DFT results

t-HfO2 (001) slab in vacuum (P42/nmc, 6 cation layers), indexed on a 3.6 × 3.6 × 5.2 Å cell, with 1 HF taken up on each face per 25 Å² cell | r2SCAN+rVV10 (remark: not checked against measurements; the film left that phase as it relaxed, and what it became depends on the search; sensitive to the arrangement of H) | effective coordination number in cation layer 1 (counted from the face with the higher vacuum level): 6.1 | effective coordination number in cation layer 2 (counted from the face with the higher vacuum level): 6.6 | effective coordination number in cation layer 3 (counted from the face with the higher vacuum level): 6.7 | effective coordination number in cation layer 4 (counted from the face with the higher vacuum level): 6.6 | effective coordination number in cation layer 5 (counted from the face with the higher vacuum level): 6.6 | effective coordination number in cation layer 6 (counted from the face with the higher vacuum level): 6.0
vacuum-separated ZrO2 (100) slab containing 6 cation planes and constructed from the nonpolar orthorhombic structure (space group Pbcn), indexed on a 5.0 × 5.6 × 5.2 Å cell, with 1 H2O taken up on each face per 29 Å² cell | r2SCAN+rVV10 (remark: not checked against measurements; the Pbcn crystal isn't quite a minimum) | effective coordination number in cation layer 1 (counted from the surface, mean of both faces): 5.5 | effective coordination number in cation layer 2 (counted from the surface, mean of both faces): 6.0 | effective coordination number in cation layer 3 (counted from the surface, mean of both faces): 5.9
freestanding (211)-oriented antipolar Pbca Hf0.5Zr0.5O2 thin film with a thickness of 5 cation layers, indexed on a 10.0 × 5.2 × 5.1 Å cell, Hf and Zr in alternate planes, bare | r2SCAN+rVV10 (remark: not checked against measurements) | effective coordination number in cation layer 1 (counted from the face with the higher vacuum level): 5.7 | effective coordination number in cation layer 2 (counted from the face with the higher vacuum level): 6.8 | effective coordination number in cation layer 3 (counted from the face with the higher vacuum level): 6.8 | effective coordination number in cation layer 4 (counted from the face with the higher vacuum level): 6.8 | effective coordination number in cation layer 5 (counted from the face with the higher vacuum level): 5.7